Calculated properties

a-InGaZnO₄, O atom (neighbours Zn at 1.95 Å (which has 4 O), Zn at 1.99 Å (5 O), Zn at 2.07 Å (4 O), In at 2.08 Å (5 O)), defect-free, melt-quenched sample 5, broadened by 1 eV, energy scale aligned to the experimental peak of ZnO by r²SCAN with half a core hole (remark: such values missed their lab check; a learned potential made the glass) → onset of the O K-edge absorption (where the cross-section reaches 0.25 Mb) 531.65 eV, centroid of the O K-edge absorption (over 528 to 548 eV) 538.84 eV, peak energy of the O K-edge absorption (1st of 3 peaks) 534.6 eV, peak energy of the O K-edge absorption (2nd of 3 peaks) 537.8 eV, peak energy of the O K-edge absorption (3rd of 3 peaks) 541.9 eV